Computed values

Compound; Symmetry; System; Theory; Remark; Unstable stacking fault energy (also relaxed sideways) [mJ/m²]
tin dioxide; P42/mnm; [001](010) slip, between atomic planes 0.92 Å apart; PBEsol on r2SCAN geometries; not checked against measurements; 2414